BiMgO6Ru in P-31c; r²SCAN shifted to the HSE06 gap; refractive index extrapolated to infinite wavelength 2.77; optical dielectric constant 7.66; refractive index at 589 nm 3.79; long-wavelength birefringence 0.673; double refraction for 589 nm light 1.821; direct absorption onset at α = 1 μm⁻¹ 1.95 eV
Li2O6PtTe in Pnn2; r²SCAN shifted to the HSE06 gap; refractive index extrapolated to infinite wavelength 2.14; optical dielectric constant 4.57; refractive index at 589 nm 2.20; long-wavelength birefringence 0.189; double refraction for 589 nm light 0.209; Abbe number (νd) 22
CH2N5Rb in Pnma; r²SCAN+rVV10 shifted to the HSE06 gap; refractive index extrapolated to infinite wavelength 1.67; optical dielectric constant 2.80; refractive index at 589 nm 1.70; long-wavelength birefringence 0.263; double refraction for 589 nm light 0.280; Abbe number (νd) 42
KPSe4Sr in P21/m; r²SCAN+rVV10 shifted to the HSE06 gap; refractive index extrapolated to infinite wavelength 2.21; optical dielectric constant 4.90; refractive index at 589 nm 2.34; long-wavelength birefringence 0.060; double refraction for 589 nm light 0.087; direct absorption onset at α = 1 μm⁻¹ 2.85 eV